Relaxed structures from a DFT study of Ir on Si's site at the 90° Shockley partial in Si (Fd-3m)

They can include metastable forms and reference structures, such as a clean host or a free molecule. Learned potentials proposed many of the starting structures, and made any amorphous part.

The defect in the dipole's cell (IrSi575, charge +1), relaxed in r2SCAN:
576
Lattice="18.8433 -18.9121 -0.0004 21.0148 18.9121 -0.0003 0 0 15.3992" pbc="T T T"
Si 16.436 -13.004 0.036
Si 23.08 -12.991 0.043
Si 18.656 -12.213 0.032
Si 25.255 -12.156 0.038
Si 11.927 -9.861 0.026
Si 7.478 -6.659 0.048
Si 9.707 -5.79 0.045
Si 31.757 -2.76 0.025
Si 30.715 3.33 0.048
Si 30.716 5.765 0.038
Si 32.937 6.646 0.039
Si 26.257 9.056 0.003
Si 28.497 9.853 0.031
Si 15.163 12.18 0.019
Si 21.754 12.211 0.03
Si 17.334 13.017 0.022
Si 23.97 12.997 0.043
Si 21 -16.152 0.091
Si 16.524 -15.366 0.069
Si 9.698 -3.373 0.065
Si 5.066 -2.75 0.102
Si 37.852 -0.4 0.118
Si 35.541 0.381 0.13
Si 35.315 2.743 0.064
Si 8.647 2.896 0.128
Si 4.337 3.567 0.096
Si 17.223 15.376 0.056
Si 23.867 15.357 0.08
Si 19.408 16.167 0.07
Si 2.468 0.401 0.176
Si 4.729 -0.395 0.253
Si 9.091 0.618 0.53
Si 31.101 -0.499 0.647
Si 11.363 0.626 1.424
Si 28.926 -0.644 1.597
Si 15.751 -0.398 1.695
Si 26.4 -3.617 1.834
Si 13.152 -3.476 1.824
Si 19.905 -3.543 1.836
Si 28.602 -2.939 1.82
Si 15.454 -2.744 1.822
Si 22.14 -2.737 1.832
Si 22.4 -0.385 1.79
Si 18.016 0.39 1.762
Si 24.648 0.413 1.76
Si 18.29 2.74 1.82
Si 11.776 2.909 1.784
Si 20.525 3.546 1.837
Si 13.992 3.594 1.804
Si 14.053 5.934 1.843
Si 21.938 -9.853 1.919
Si 15.292 -9.841 1.925
Si 28.522 -9.793 1.868
Si 17.524 -9.058 1.916
Si 24.134 -9.049 1.912
Si 30.741 -6.782 1.866
Si 17.56 -6.694 1.877
Si 24.152 -6.708 1.876
Si 13.087 -5.858 1.877
Si 19.794 -5.903 1.872
Si 26.355 -5.946 1.857
Si 32.9 -5.923 1.925
Si 24.961 2.757 1.852
Si 27.253 3.501 1.87
Si 20.633 5.907 1.871
Si 27.331 5.874 1.903
Si 16.259 6.703 1.864
Si 22.866 6.698 1.884
Si 9.687 6.801 1.861
Si 16.28 9.049 1.897
Si 22.901 9.062 1.917
Si 11.907 9.813 1.867
Si 25.132 9.846 1.931
Si 18.476 9.857 1.909
Si 18.436 12.215 1.941
Si 17.671 -16.147 1.999
Si 19.876 -15.358 2.004
Si 13.084 -13.018 1.971
Si 19.772 -13.001 1.963
Si 15.311 -12.213 1.958
Si 21.973 -12.207 1.96
Si 10.814 -9.032 1.953
Si 10.829 -6.625 1.957
Si 6.321 -5.889 1.977
Si 32.837 -3.568 1.963
Si 6.247 -3.516 2.012
Si 8.468 -2.65 2.025
Si 34.988 -2.741 2.002
Si 38.951 0.401 2.05
Si 31.94 2.685 2.034
Si 5.436 2.768 2.031
Si 34.169 3.523 1.996
Si 7.567 3.661 2.039
Si 7.507 5.993 1.969
Si 29.595 6.617 1.955
Si 29.611 9.026 1.956
Si 25.109 12.217 1.962
Si 20.637 13.005 1.957
Si 20.523 15.363 1.992
Si 22.725 16.152 2.007
Si 1.369 -0.404 2.075
Si 34.577 -0.404 2.136
Si 5.804 0.421 2.197
Si 8.085 -0.313 2.388
Si 32.311 0.362 2.416
Si 12.38 -0.306 3.421
Si 27.993 0.325 3.547
Si 14.678 0.403 3.598
Si 12.03 -2.648 3.741
Si 19.083 -0.401 3.703
Si 25.719 -0.399 3.662
Si 21.334 0.409 3.72
Si 15 2.748 3.722
Si 17.224 3.533 3.748
Si 10.772 3.757 3.734
Si 18.635 -9.843 3.846
Si 25.222 -9.828 3.841
Si 20.85 -9.052 3.84
Si 27.421 -9.054 3.797
Si 14.169 -9.049 3.847
Si 14.2 -6.668 3.808
Si 20.882 -6.693 3.804
Si 27.422 -6.735 3.784
Si 29.642 -6.058 3.782
Si 16.455 -5.904 3.798
Si 23.095 -5.891 3.798
Si 29.641 -3.755 3.754
Si 16.556 -3.54 3.755
Si 23.195 -3.534 3.767
Si 18.818 -2.753 3.758
Si 25.413 -2.747 3.752
Si 28.385 2.668 3.78
Si 21.606 2.761 3.766
Si 23.863 3.553 3.778
Si 17.327 5.89 3.782
Si 23.969 5.915 3.811
Si 10.778 6.062 3.775
Si 12.999 6.739 3.772
Si 19.541 6.695 3.798
Si 26.221 6.686 3.828
Si 13.002 9.059 3.792
Si 19.573 9.056 3.829
Si 21.789 9.847 3.845
Si 15.193 9.852 3.815
Si 15.159 12.194 3.844
Si 20.998 -16.153 3.936
Si 16.55 -15.349 3.924
Si 16.45 -12.988 3.888
Si 23.077 -12.995 3.891
Si 18.666 -12.204 3.885
Si 25.252 -12.162 3.887
Si 11.929 -9.849 3.879
Si 7.477 -6.656 3.898
Si 9.708 -5.789 3.894
Si 9.698 -3.373 3.915
Si 31.765 -2.868 3.931
Si 5.068 -2.75 3.947
Si 35.35 2.766 3.933
Si 30.717 3.393 3.929
Si 4.335 3.564 3.944
Si 30.712 5.804 3.901
Si 32.945 6.665 3.894
Si 26.255 9.064 3.857
Si 28.496 9.857 3.88
Si 21.756 12.209 3.875
Si 17.341 13.005 3.872
Si 23.971 12.996 3.89
Si 17.238 15.358 3.917
Si 23.869 15.358 3.925
Si 19.418 16.164 3.926
Si 37.924 -0.394 4.002
Si 2.464 0.401 4.005
Si 35.659 0.409 4.05
Si 8.645 2.896 3.977
Si 4.727 -0.395 4.089
Si 31.304 -0.604 4.372
Si 9.088 0.617 4.381
Si 11.359 0.625 5.274
Si 29.066 -0.614 5.364
Si 15.754 -0.397 5.553
Si 22.416 -0.385 5.641
Si 18.02 0.392 5.627
Si 24.673 0.409 5.608
Si 11.774 2.908 5.634
Si 28.519 -9.801 5.719
Si 30.739 -6.793 5.713
Si 17.561 -6.691 5.729
Si 24.165 -6.695 5.726
Si 13.089 -5.854 5.729
Si 19.794 -5.901 5.725
Si 26.371 -5.927 5.706
Si 26.433 -3.588 5.678
Si 13.154 -3.473 5.676
Si 19.903 -3.541 5.691
Si 28.648 -2.904 5.659
Si 15.457 -2.742 5.675
Si 22.137 -2.736 5.689
Si 18.288 2.743 5.675
Si 24.972 2.755 5.698
Si 20.523 3.548 5.695
Si 27.27 3.494 5.708
Si 13.989 3.595 5.655
Si 14.051 5.935 5.695
Si 20.632 5.908 5.725
Si 27.337 5.873 5.749
Si 16.259 6.701 5.705
Si 22.865 6.699 5.741
Si 9.684 6.795 5.712
Si 16.282 9.045 5.731
Si 11.904 9.804 5.717
Si 13.09 -13.01 5.823
Si 19.785 -12.992 5.815
Si 15.318 -12.207 5.81
Si 21.983 -12.199 5.811
Si 15.294 -9.836 5.776
Si 21.946 -9.844 5.77
Si 17.526 -9.055 5.767
Si 10.816 -9.022 5.806
Si 24.143 -9.039 5.762
Si 10.83 -6.618 5.809
Si 32.919 -5.985 5.787
Si 6.32 -5.888 5.829
Si 32.863 -3.654 5.828
Si 7.503 5.989 5.819
Si 29.593 6.642 5.813
Si 29.61 9.042 5.81
Si 22.899 9.064 5.77
Si 18.48 9.849 5.756
Si 25.13 9.849 5.786
Si 18.447 12.202 5.787
Si 25.106 12.22 5.815
Si 20.645 12.999 5.804
Si 20.541 15.355 5.839
Si 17.695 -16.137 5.854
Si 19.893 -15.348 5.857
Si 6.243 -3.515 5.864
Si 34.991 -2.759 5.853
Si 8.466 -2.65 5.875
Si 1.417 -0.401 5.929
Si 39.032 0.417 5.906
Si 31.958 2.668 5.88
Si 5.431 2.766 5.881
Si 34.18 3.53 5.852
Si 7.563 3.657 5.889
Si 22.738 16.151 5.856
Si 34.617 -0.413 6.005
Si 5.79 0.418 6.046
Si 8.076 -0.313 6.236
Si 32.337 0.328 6.207
Si 12.375 -0.306 7.27
Si 28.079 0.327 7.366
Si 14.67 0.404 7.447
Si 25.784 -0.392 7.498
Si 27.422 -9.051 7.647
Si 27.427 -6.731 7.633
Si 29.647 -6.057 7.629
Si 23.106 -5.883 7.648
Si 29.655 -3.754 7.6
Si 16.561 -3.537 7.609
Si 23.214 -3.525 7.615
Si 18.825 -2.75 7.615
Si 25.437 -2.734 7.597
Si 12.027 -2.648 7.591
Si 19.108 -0.4 7.562
Si 21.375 0.405 7.586
Si 14.997 2.749 7.572
Si 28.406 2.673 7.623
Si 21.617 2.759 7.618
Si 17.219 3.54 7.599
Si 23.878 3.544 7.631
Si 10.771 3.756 7.585
Si 17.323 5.898 7.633
Si 10.776 6.061 7.626
Si 12.995 6.741 7.625
Si 12.999 9.063 7.647
Si 16.46 -12.981 7.739
Si 23.079 -12.993 7.744
Si 18.675 -12.198 7.735
Si 25.253 -12.16 7.739
Si 11.933 -9.843 7.73
Si 18.642 -9.837 7.697
Si 25.225 -9.825 7.692
Si 14.172 -9.045 7.698
Si 20.857 -9.046 7.691
Si 14.203 -6.665 7.659
Si 20.891 -6.686 7.654
Si 16.458 -5.9 7.65
Si 9.707 -5.788 7.746
Si 30.721 5.815 7.746
Si 23.975 5.909 7.663
Si 19.538 6.698 7.65
Si 26.228 6.676 7.68
Si 32.954 6.673 7.745
Si 19.571 9.057 7.682
Si 26.256 9.058 7.708
Si 15.206 9.813 7.665
Si 21.786 9.85 7.698
Si 28.495 9.858 7.737
Si 15.188 12.139 7.689
Si 21.754 12.211 7.73
Si 17.355 12.989 7.718
Si 23.969 12.999 7.744
Si 21.001 -16.152 7.793
Si 16.564 -15.34 7.776
Si 7.476 -6.655 7.751
Si 9.696 -3.372 7.766
Si 31.794 -2.913 7.77
Si 5.066 -2.749 7.801
Si 37.991 -0.395 7.834
Si 35.37 2.771 7.782
Si 8.643 2.896 7.828
Si 30.731 3.407 7.764
Si 4.336 3.566 7.798
Si 17.266 15.34 7.752
Si 23.868 15.359 7.782
Si 19.437 16.157 7.769
Si 2.468 0.402 7.878
Si 35.762 0.421 7.857
Si 4.728 -0.394 7.952
Si 31.344 -0.645 8.161
Si 9.083 0.617 8.23
Si 11.356 0.625 9.123
Si 29.14 -0.598 9.217
Si 15.748 -0.397 9.397
Si 26.451 -3.576 9.527
Si 13.151 -3.475 9.525
Si 19.921 -3.536 9.543
Si 28.666 -2.877 9.498
Si 15.452 -2.742 9.524
Si 22.163 -2.73 9.543
Si 22.486 -0.385 9.506
Si 18.012 0.395 9.466
Si 24.784 0.395 9.488
Si 18.288 2.746 9.522
Si 11.772 2.907 9.484
Si 20.525 3.55 9.541
Si 13.988 3.594 9.504
Si 14.051 5.933 9.545
Si 15.3 -9.831 9.627
Si 21.949 -9.842 9.621
Si 28.52 -9.795 9.571
Si 17.532 -9.05 9.618
Si 24.146 -9.033 9.613
Si 30.738 -6.772 9.571
Si 17.569 -6.687 9.58
Si 24.174 -6.688 9.577
Si 32.944 -6.041 9.619
Si 13.087 -5.856 9.579
Si 19.804 -5.896 9.576
Si 26.381 -5.915 9.555
Si 32.921 -3.729 9.624
Si 24.994 2.749 9.551
Si 27.288 3.478 9.563
Si 20.632 5.909 9.573
Si 27.346 5.859 9.601
Si 16.258 6.7 9.564
Si 22.865 6.699 9.588
Si 9.685 6.8 9.563
Si 16.282 9.044 9.598
Si 22.899 9.063 9.619
Si 11.901 9.819 9.573
Si 25.13 9.847 9.635
Si 18.479 9.851 9.612
Si 18.443 12.205 9.648
Si 17.686 -16.144 9.713
Si 19.886 -15.351 9.711
Si 13.103 -13.001 9.673
Si 19.782 -12.993 9.668
Si 15.326 -12.2 9.66
Si 21.982 -12.198 9.663
Si 10.815 -9.027 9.658
Si 10.828 -6.622 9.659
Si 6.319 -5.887 9.68
Si 6.243 -3.514 9.715
Si 35.023 -2.78 9.681
Si 8.465 -2.65 9.727
Si 31.98 2.712 9.713
Si 5.435 2.768 9.734
Si 34.202 3.544 9.703
Si 7.565 3.66 9.741
Si 7.506 5.993 9.671
Si 29.601 6.624 9.669
Si 29.612 9.031 9.663
Si 25.106 12.218 9.665
Si 20.64 13.002 9.66
Si 20.533 15.358 9.7
Si 22.73 16.152 9.714
Si 1.397 -0.4 9.799
Si 34.759 -0.42 9.797
Si 32.544 0.401 9.806
Si 38.998 0.407 9.792
Si 5.798 0.42 9.902
Si 8.079 -0.313 10.09
Si 12.374 -0.306 11.119
Si 28.315 0.291 11.348
Si 14.67 0.404 11.296
Si 12.026 -2.648 11.441
Si 19.096 -0.399 11.394
Si 25.925 -0.406 11.394
Si 21.356 0.407 11.406
Si 14.998 2.748 11.421
Si 17.22 3.538 11.448
Si 10.771 3.756 11.435
Si 18.639 -9.843 11.548
Si 25.235 -9.811 11.542
Si 14.169 -9.051 11.548
Si 20.856 -9.046 11.541
Si 27.434 -9.028 11.498
Si 14.2 -6.669 11.509
Si 20.897 -6.686 11.505
Si 27.446 -6.699 11.485
Si 29.662 -5.989 11.488
Si 16.455 -5.904 11.498
Si 23.116 -5.878 11.5
Si 29.663 -3.66 11.47
Si 16.558 -3.54 11.454
Si 23.237 -3.521 11.47
Si 31.867 -2.963 11.537
Si 18.82 -2.751 11.457
Si 25.472 -2.729 11.459
Si 28.44 2.661 11.477
Si 21.618 2.759 11.462
Si 23.88 3.545 11.474
Si 17.324 5.895 11.487
Si 23.975 5.909 11.508
Si 10.778 6.062 11.475
Si 12.997 6.74 11.474
Si 19.539 6.698 11.501
Si 26.229 6.674 11.526
Si 13 9.061 11.494
Si 19.571 9.058 11.535
Si 15.2 9.829 11.53
Si 21.786 9.849 11.547
Si 21.003 -16.15 11.644
Si 16.539 -15.358 11.628
Si 16.447 -12.997 11.593
Si 23.084 -12.987 11.594
Si 18.665 -12.205 11.588
Si 25.259 -12.149 11.589
Si 11.932 -9.852 11.581
Si 7.476 -6.657 11.6
Si 9.707 -5.789 11.595
Si 9.696 -3.373 11.616
Si 35.341 2.738 11.646
Si 4.339 3.57 11.648
Si 30.733 5.781 11.6
Si 32.95 6.66 11.595
Si 26.257 9.055 11.556
Si 28.496 9.856 11.584
Si 15.173 12.162 11.57
Si 21.754 12.21 11.581
Si 17.343 13 11.578
Si 23.969 12.997 11.594
Si 17.237 15.352 11.629
Si 23.868 15.358 11.632
Si 19.414 16.16 11.631
Si 5.066 -2.749 11.652
Si 37.913 -0.398 11.722
Si 2.471 0.403 11.73
Si 8.645 2.895 11.678
Si 30.751 3.357 11.651
Si 31.941 -0.656 11.755
Si 4.73 -0.395 11.803
Si 35.641 0.375 11.808
Si 9.086 0.617 12.081
Si 11.358 0.626 12.974
Si 15.75 -0.397 13.244
Si 22.44 -0.387 13.319
Si 18.015 0.393 13.311
Si 24.714 0.396 13.277
Si 11.775 2.908 13.334
Si 28.519 -9.797 13.418
Si 30.731 -6.781 13.413
Si 17.556 -6.703 13.427
Si 24.195 -6.667 13.428
Si 13.086 -5.857 13.428
Si 19.791 -5.907 13.421
Si 26.408 -5.876 13.41
Si 13.152 -3.475 13.374
Si 19.907 -3.545 13.384
Si 26.517 -3.523 13.39
Si 28.743 -2.757 13.406
Si 15.453 -2.743 13.372
Si 22.145 -2.736 13.38
Si 29.382 -0.442 13.379
Si 18.289 2.743 13.37
Si 24.989 2.745 13.391
Si 20.525 3.548 13.386
Si 27.29 3.474 13.408
Si 13.99 3.594 13.354
Si 14.052 5.934 13.394
Si 20.633 5.908 13.422
Si 27.344 5.856 13.445
Si 16.258 6.702 13.416
Si 22.866 6.699 13.434
Si 9.684 6.799 13.411
Si 11.9 9.813 13.414
Si 13.046 -13.085 13.519
Si 19.784 -12.992 13.516
Si 15.282 -12.251 13.508
Si 21.985 -12.193 13.512
Si 15.277 -9.867 13.475
Si 21.957 -9.834 13.47
Si 17.513 -9.072 13.466
Si 10.815 -9.029 13.505
Si 24.157 -9.018 13.462
Si 10.829 -6.623 13.508
Si 32.909 -5.984 13.496
Si 6.319 -5.888 13.529
Si 32.861 -3.651 13.536
Si 34.967 -2.712 13.538
Si 34.078 3.422 13.54
Si 7.505 5.992 13.519
Si 29.602 6.62 13.509
Si 16.281 9.048 13.453
Si 29.612 9.027 13.507
Si 22.899 9.063 13.468
Si 25.131 9.846 13.482
Si 18.477 9.854 13.463
Si 18.439 12.21 13.5
Si 25.107 12.217 13.513
Si 20.639 13.001 13.51
Si 20.529 15.357 13.547
Si 17.684 -16.144 13.558
Si 19.885 -15.349 13.558
Si 6.244 -3.515 13.565
Si 8.466 -2.65 13.577
Si 1.394 -0.403 13.646
Si 34.297 -0.404 13.634
Si 38.996 0.407 13.633
Si 31.875 2.366 13.587
Si 5.435 2.767 13.583
Si 7.565 3.659 13.59
Si 22.728 16.151 13.562
Si 5.799 0.42 13.752
Si 8.081 -0.313 13.94
Ir 31.834 0.021 13.886
Si 12.378 -0.306 14.968
Si 27.96 0.33 15.129
Si 14.673 0.403 15.144
Si 19.095 -0.402 15.241
Si 25.704 -0.399 15.223
Si 21.354 0.406 15.25
Si 27.427 -9.041 15.346
Si 20.884 -6.695 15.35
Si 27.436 -6.718 15.335
Si 29.657 -6.037 15.335
Si 16.453 -5.906 15.346
Si 23.099 -5.89 15.344
Si 29.663 -3.729 15.317
Si 16.557 -3.542 15.302
Si 23.206 -3.535 15.308
Si 18.819 -2.754 15.304
Si 25.426 -2.744 15.297
Si 12.028 -2.648 15.29
Si 14.999 2.748 15.271
Si 21.615 2.758 15.308
Si 17.222 3.536 15.297
Si 23.875 3.545 15.316
Si 10.773 3.758 15.284
Si 17.325 5.894 15.336
Si 10.778 6.064 15.324
Si 12.998 6.742 15.322
Si 19.54 6.697 15.349
Si 13 9.065 15.34
Si 18.631 -9.85 15.394
Si 25.229 -9.82 15.391
Si 14.164 -9.057 15.395
Si 20.848 -9.055 15.387
Si 14.198 -6.673 15.356
Si 28.374 2.663 15.36
Si 23.974 5.908 15.355
Si 26.228 6.675 15.37
Si 19.572 9.058 15.383
Si 15.196 9.842 15.379
Si 21.787 9.849 15.396
